First-principles data

bare AlN(10-10) surface, surface Al atom (bonded to 3 N, and to O of the adsorbate; 0.1 Å below the adsorbate-free surface's top heavy atom) beside intact adsorbed H2O2, adsorbed at an areal density of 1.08/nm² by r2SCAN+rVV10 (remark: at best metastable, as a reacted form is lower) → smallest bond length d(Al–N) 1.79 Å, longest Al-N bond distance 1.87 Å, surface–adsorbate Al–O bond length 1.91 Å